First-principles data

Compound	Case	Functional	Remark	Hirshfeld atomic charge of nickel in product 1 [e]
gas-phase abstraction Ni(Me-amd)2 + CH3 → Ni(CH3NC(CH3)NCH2)(Me-amd) + CH4	Me-amd: N,N'-dimethylacetamidinate	ωB97X-D3(BJ)	spin-contaminated	0.20